BaErCuTe2Se (space group Cmcm); HSE06 (remark: 4f levels left out); calculated Eg 1.24 eV
Er(HSO4)3-II; HSE06 (remark: 4f levels left out); calculated Eg 8.13 eV
nickel metaphosphate (space group C2/c, No. 15); HSE06; calculated Eg 5.97 eV
Ba3AlSn2O9 (space group P-3m1, No. 164); HSE06; calculated Eg 0.00 eV
ZnIrTeO6 (space group P-31c, No. 163); HSE06; calculated Eg 1.34 eV
La7AsCl12 (space group R-3, No. 148); HSE06; calculated Eg 0.00 eV
Hf2RhGe2 (space group C2/m, No. 12); r2SCAN; calculated Eg 0.00 eV
Tl2HoInI6 (space group R3); HSE06 (remark: 4f levels left out); calculated Eg 3.13 eV
Nd2MgCu2 (space group P4/mbm); r2SCAN (remark: 4f levels left out); calculated Eg 0.00 eV
Sr5Ge3F (space group I4/mcm); r2SCAN; calculated Eg 0.00 eV
Ti3CoBe8 (space group R3m); r2SCAN; calculated Eg 0.00 eV
K2Er2PaS6 (space group C2/m, No. 12); HSE06 (remark: 4f levels left out); calculated Eg 1.97 eV